Relaxed structures from a DFT study of the ligand transfer F* + AlCl3 → Cl* + AlFCl2, which hands Cl to a top Hf atom (originally bonded to 5 F and 3 O) on fluorinated monoclinic HfO2(-111), with 18.3 F per nm²

They can include metastable forms and reference structures, such as a clean host or a free molecule. Learned potentials proposed many of the starting structures, and made any amorphous part.

A slab (AlCl3F48Hf36O48), relaxed in r2SCAN+rVV10 with the first 48 atoms held:
136
Lattice="11.8704 0 0 -4.9449 11.0328 0 0 0 27.5" pbc="T T F"
F 9.338 1.95 6.002
F 3.736 5.632 6
F -1.868 9.308 6
F 6.496 1.331 6.55
F 0.893 5.012 6.549
F 7.156 8.689 6.55
F 2.478 2.904 6.79
F 8.741 6.584 6.793
F 3.136 10.257 6.793
F -0.059 2.375 6.91
F 6.208 6.051 6.912
F 0.603 9.726 6.913
F 7.902 3.656 7.112
F 2.297 7.333 7.113
F -3.308 11.009 7.113
F 10.588 0.273 7.436
F 4.982 3.952 7.436
F -0.624 7.63 7.437
O 4.238 0.622 7.831
Hf 9.644 2.478 7.787
O -1.368 4.301 7.831
Hf 4.039 6.155 7.787
O 4.898 7.978 7.832
Hf -1.566 9.832 7.786
Hf 6.326 0.195 8.047
Hf 0.721 3.875 8.045
Hf 6.986 7.552 8.046
Hf 3.796 2.488 8.232
Hf -1.809 6.166 8.234
Hf 4.457 9.844 8.233
F 8.348 0.873 8.5
F 2.743 4.551 8.499
F -2.862 8.229 8.502
Hf 0.484 0.349 8.714
Hf 6.749 4.027 8.713
Hf 1.143 7.705 8.713
F 1.806 2.053 8.871
O 5.873 2.157 8.941
F 8.072 5.729 8.873
O 0.267 5.835 8.941
F 2.467 9.407 8.875
O 6.533 9.512 8.942
O -0.677 2.062 9.205
O 5.588 5.74 9.205
O -0.017 9.419 9.206
O 8.494 3.226 9.455
O 2.889 6.904 9.455
O -2.716 10.583 9.456
O 3.816 2.912 10.172
O -1.792 6.596 10.167
O 4.474 10.269 10.189
O 6.62 0.217 10.513
O 0.997 3.88 10.478
O 7.259 7.562 10.492
O 0.205 0.25 10.822
O 6.483 3.922 10.819
O 0.874 7.612 10.816
Hf 5.485 1.978 11.106
Hf -0.093 5.651 11.084
Hf 6.156 9.336 11.132
O 4.202 0.421 11.242
Hf -0.289 2.316 11.297
O -1.401 4.103 11.25
Hf 5.974 5.991 11.291
O 4.87 7.774 11.279
Hf 0.377 9.681 11.3
O 9.629 1.687 11.539
Hf 8.544 3.483 11.484
O 4.029 5.359 11.519
Hf 2.923 7.14 11.51
O -1.565 9.04 11.549
Hf -2.681 10.821 11.513
Hf 8.382 0.104 11.75
Hf 2.755 3.806 11.726
Hf -2.859 7.488 11.712
O 1.762 1.851 11.969
O 8.033 5.522 11.984
O 2.434 9.204 11.992
O 1.633 5.576 12.326
O -3.954 9.26 12.338
O 7.256 1.907 12.376
O -1.177 6.519 12.629
O 4.445 2.851 12.661
O 5.08 10.199 12.715
O -0.251 2.62 13.335
O 5.998 6.216 13.341
O 0.444 10.022 13.334
O 2.632 0.052 13.609
O 8.857 3.679 13.604
O 3.261 7.345 13.585
O 2.361 3.634 13.848
O -3.229 7.284 13.842
F 0.161 0.085 13.931
F 0.795 7.454 13.892
O 3.033 10.975 13.941
Hf 1.487 1.779 14.05
F 6.405 3.72 14.078
Hf 7.735 5.446 14.079
Hf 2.156 9.103 14.07
F -0.106 4.908 14.327
F 6.224 8.546 14.334
F 5.554 1.332 14.465
Hf 7.642 1.961 14.514
Hf -1.166 6.963 14.563
Hf 4.391 3.312 14.661
Hf 1.927 5.63 14.721
Hf 5.174 10.646 14.735
O 9.656 1.531 14.801
Hf -3.622 9.256 14.756
O 3.986 5.208 14.932
O -1.522 8.85 14.856
Hf 4.86 7.002 15.037
Hf -0.722 10.699 15.043
Hf -1.385 3.341 15.071
F 3.967 9.056 15.24
F -2.345 5.45 15.332
F 3.194 1.8 15.368
F 0.32 2.097 15.662
F 6.622 5.868 15.688
F 1.014 9.52 15.663
F 8.275 3.35 15.874
F 2.677 7.116 15.891
F 0.179 6.579 15.989
F 6.692 10.141 15.993
F -2.747 10.664 15.957
F 1.796 4.459 16.21
F 8.226 8.045 16.224
F 7.253 0.992 16.32
F 5.392 3.124 16.284
F 4.597 0.205 16.815
F 5.16 7.515 16.825
F 4.477 10.931 16.765
Cl -1.076 3.808 17.332
Al 8.048 0.317 17.778
Cl 2.262 9.572 18.435
Cl 8.43 1.868 19.088

A slab (AlCl3F48Hf36O48), relaxed in r2SCAN+rVV10 with the first 48 atoms held:
136
Lattice="11.8704 0 0 -4.9449 11.0328 0 0 0 27.5" pbc="T T F"
F 9.338 1.95 6.002
F 3.736 5.632 6
F -1.868 9.308 6
F 6.496 1.331 6.55
F 0.893 5.012 6.549
F 7.156 8.689 6.55
F 2.478 2.904 6.79
F 8.741 6.584 6.793
F 3.136 10.257 6.793
F -0.059 2.375 6.91
F 6.208 6.051 6.912
F 0.603 9.726 6.913
F 7.902 3.656 7.112
F 2.297 7.333 7.113
F -3.308 11.009 7.113
F 10.588 0.273 7.436
F 4.982 3.952 7.436
F -0.624 7.63 7.437
O 4.238 0.622 7.831
Hf 9.644 2.478 7.787
O -1.368 4.301 7.831
Hf 4.039 6.155 7.787
O 4.898 7.978 7.832
Hf -1.566 9.832 7.786
Hf 6.326 0.195 8.047
Hf 0.721 3.875 8.045
Hf 6.986 7.552 8.046
Hf 3.796 2.488 8.232
Hf -1.809 6.166 8.234
Hf 4.457 9.844 8.233
F 8.348 0.873 8.5
F 2.743 4.551 8.499
F -2.862 8.229 8.502
Hf 0.484 0.349 8.714
Hf 6.749 4.027 8.713
Hf 1.143 7.705 8.713
F 1.806 2.053 8.871
O 5.873 2.157 8.941
F 8.072 5.729 8.873
O 0.267 5.835 8.941
F 2.467 9.407 8.875
O 6.533 9.512 8.942
O -0.677 2.062 9.205
O 5.588 5.74 9.205
O -0.017 9.419 9.206
O 8.494 3.226 9.455
O 2.889 6.904 9.455
O -2.716 10.583 9.456
O 3.788 2.922 10.184
O -1.8 6.525 10.182
O 4.479 10.287 10.153
O 6.561 0.218 10.468
O 0.973 3.845 10.501
O 7.287 7.565 10.473
O 0.227 0.236 10.781
O 6.472 3.946 10.819
O 0.865 7.606 10.818
Hf 5.449 2.01 11.132
Hf -0.077 5.614 11.098
Hf 6.165 9.319 11.075
O 4.871 7.777 11.18
O 4.176 0.435 11.304
Hf -0.338 2.232 11.299
Hf 5.97 6.002 11.273
Hf 0.359 9.684 11.315
O 9.56 1.693 11.475
Hf 8.502 3.494 11.547
O -1.355 4.039 11.49
O 4.039 5.375 11.526
Hf 2.922 7.15 11.491
Hf -2.693 10.835 11.519
O -1.586 9.054 11.557
Hf 8.312 0.131 11.654
Hf -2.849 7.468 11.705
Hf 2.758 3.809 11.776
O 2.418 9.237 11.949
O 8.017 5.556 12.003
O 1.737 1.888 12.054
O 7.183 1.926 12.332
O 1.671 5.58 12.322
O -3.979 9.285 12.358
O -1.136 6.538 12.605
O 5.09 10.187 12.586
O 4.426 2.909 12.704
O -0.408 1.38 13.285
O 6.011 6.36 13.333
O 0.497 10.081 13.354
O 3.397 7.502 13.503
O 8.581 3.69 13.642
O -2.418 11.007 13.682
O 8.087 0.072 13.812
O -3.181 7.276 13.817
O 2.243 3.574 13.927
F 0.916 7.467 13.906
Hf 2.229 9.181 14.044
Hf 1.378 1.677 14.108
Hf 7.71 5.457 14.124
F -0.03 4.915 14.286
F 6.304 3.757 14.441
Hf 5.312 10.93 14.405
F 5.435 1.398 14.515
F 6.289 8.787 14.475
Hf 7.653 2.003 14.572
Hf -1.098 6.791 14.556
Hf -3.388 9.187 14.654
Hf 4.258 3.296 14.775
O 3.984 5.269 14.764
Hf 1.896 5.583 14.805
O -1.358 8.729 14.806
Hf 4.849 7.099 14.903
O 9.61 1.628 15.124
F 4.027 9.251 15.132
F -4.542 10.951 15.064
Hf -0.621 10.661 15.161
F 3.09 1.691 15.433
F -2.493 5.599 15.431
F 6.531 6.022 15.708
F 1.126 9.528 15.693
F 0.209 2.39 15.766
F 2.825 7.162 15.839
F 0.336 6.557 15.992
F -2.452 10.39 16.115
F 7.232 1.147 16.22
F 8.045 8.237 16.243
F 8.355 3.442 16.255
F 2 4.461 16.337
F 4.945 3.257 16.542
F 5.507 10.477 16.537
Hf 10.242 2.843 16.669
F 5.208 7.843 16.837
F 4.754 0.216 16.889
F -0.93 4.53 17.109
Al 5.142 9.318 17.822
Cl 3.158 9.589 18.381
Cl 10.16 1.741 18.669
Cl 6.706 9.306 19.183

A slab (ClF47Hf36O48), relaxed in r2SCAN+rVV10 with the first 48 atoms held:
132
Lattice="11.8704 0 0 -4.9449 11.0328 0 0 0 27.5" pbc="T T F"
F 9.338 1.95 6.002
F 3.736 5.632 6
F -1.868 9.308 6
F 6.496 1.331 6.55
F 0.893 5.012 6.549
F 7.156 8.689 6.55
F 2.478 2.904 6.79
F 8.741 6.584 6.793
F 3.136 10.257 6.793
F -0.059 2.375 6.91
F 6.208 6.051 6.912
F 0.603 9.726 6.913
F 7.902 3.656 7.112
F 2.297 7.333 7.113
F -3.308 11.009 7.113
F 10.588 0.273 7.436
F 4.982 3.952 7.436
F -0.624 7.63 7.437
O 4.238 0.622 7.831
Hf 9.644 2.478 7.787
O -1.368 4.301 7.831
Hf 4.039 6.155 7.787
O 4.898 7.978 7.832
Hf -1.566 9.832 7.786
Hf 6.326 0.195 8.047
Hf 0.721 3.875 8.045
Hf 6.986 7.552 8.046
Hf 3.796 2.488 8.232
Hf -1.809 6.166 8.234
Hf 4.457 9.844 8.233
F 8.348 0.873 8.5
F 2.743 4.551 8.499
F -2.862 8.229 8.502
Hf 0.484 0.349 8.714
Hf 6.749 4.027 8.713
Hf 1.143 7.705 8.713
F 1.806 2.053 8.871
O 5.873 2.157 8.941
F 8.072 5.729 8.873
O 0.267 5.835 8.941
F 2.467 9.407 8.875
O 6.533 9.512 8.942
O -0.677 2.062 9.205
O 5.588 5.74 9.205
O -0.017 9.419 9.206
O 8.494 3.226 9.455
O 2.889 6.904 9.455
O -2.716 10.583 9.456
O 3.811 2.915 10.169
O -1.795 6.592 10.173
O 4.472 10.267 10.172
O 6.601 0.203 10.479
O 0.996 3.88 10.476
O 7.263 7.555 10.483
O 0.211 0.249 10.817
O 6.477 3.929 10.816
O 0.872 7.608 10.815
Hf 5.502 1.972 11.087
Hf -0.1 5.65 11.086
Hf 6.164 9.327 11.092
O 4.209 0.418 11.265
Hf -0.297 2.312 11.299
O -1.394 4.097 11.259
Hf 5.976 5.988 11.303
O 4.872 7.774 11.27
Hf 0.367 9.666 11.298
O 9.629 1.683 11.533
Hf 8.532 3.473 11.513
O 4.028 5.363 11.541
Hf 2.926 7.15 11.513
O -1.58 9.036 11.54
Hf -2.68 10.822 11.513
Hf 8.343 0.13 11.714
Hf 2.737 3.811 11.711
Hf -2.869 7.48 11.722
O 1.755 1.854 11.984
O 8.028 5.524 11.996
O 2.421 9.208 11.988
O 7.242 1.904 12.335
O 1.638 5.583 12.33
O -3.966 9.254 12.338
O 4.422 2.859 12.632
O -1.17 6.535 12.64
O 5.093 10.223 12.641
O -0.276 2.55 13.358
O 6.015 6.237 13.356
O 0.399 9.911 13.352
O 2.651 0.051 13.601
O 8.941 3.723 13.597
O 3.313 7.407 13.604
F 0.171 0.053 13.942
O 2.363 3.626 13.852
F 6.424 3.733 13.916
O -3.235 7.289 13.867
F 0.833 7.411 13.93
O 3.028 10.98 13.855
Hf 1.491 1.761 14.075
Hf 7.76 5.418 14.102
Hf 2.154 9.116 14.088
F 5.488 1.219 14.306
F -0.1 4.883 14.34
F 6.157 8.582 14.317
Hf 4.433 3.291 14.567
Hf -1.154 6.968 14.571
Hf 5.103 10.658 14.577
Hf 7.505 1.908 14.739
Hf 1.924 5.588 14.757
Hf -3.69 9.254 14.76
O 9.594 1.497 14.975
O 4.008 5.163 14.953
Hf 4.862 6.987 15.034
O -1.601 8.834 14.962
Hf -0.752 10.661 15.034
Hf -1.414 3.305 15.063
F 3.244 1.829 15.371
F -2.33 5.496 15.37
F 3.915 9.194 15.374
F 0.347 2.136 15.679
F 6.601 5.808 15.697
F 0.998 9.485 15.691
F 8.231 3.461 15.842
F 2.714 7.078 15.902
F -2.896 10.741 15.904
F 5.75 2.872 16.005
F 0.18 6.558 16.009
F 6.423 10.235 16.017
F 7.343 0.778 16.243
F 1.785 4.446 16.256
F 8.011 8.116 16.256
F 4.506 0.155 16.816
F 5.168 7.51 16.819
Cl -1.163 3.758 17.355
